Computed values

Task: estimate the r²SCAN+SOC result for Sc3Fe2RuSi3 in Amm2 (remark: doubtful: it includes the strain energy of another functional's geometry).
Answer: ΔE_mix vs. P-62m ScRuSi and P-62m ScFeSi 3.140 meV/atom